Simulation summary

* orthorhombic B2 Be2 O5 (space group Ima2, No. 46), temperature: 300: Boltzmann equation in r²SCAN directionally averaged lattice contribution to the thermal conductivity at 300 K (DFT, r2SCAN) 19.1 W m-1 K-1, lowest directional κL at 300 K (r2SCAN, phonon BTE) 9.84 W m-1 K-1, max/min LTC anisotropy at 300 K (DFT-r2SCAN + BTE) 2.89, mean ratio of phonon line width to phonon frequency at 300 K (DFT-BTE, r2SCAN) 1.51 %, fractional contribution of intermode tunnelling to κph at T = 300 K from the phonon Boltzmann equation in r2SCAN 2.41 %
* rhombohedral Co4 S3 Sb6 Sn3 (space group R3̄, No. 148), temperature: 300: Boltzmann equation in r²SCAN directionally averaged lattice contribution to the thermal conductivity at 300 K (DFT, r2SCAN) 1.67 W m-1 K-1, lowest directional κL at 300 K (r2SCAN, phonon BTE) 1.52 W m-1 K-1, max/min LTC anisotropy at 300 K (DFT-r2SCAN + BTE) 1.29, mean phonon Γ/ω (r2SCAN, 300 K) 1.5 %, fractional contribution of intermode tunnelling to κph at T = 300 K from the phonon Boltzmann equation in r2SCAN 11.76 %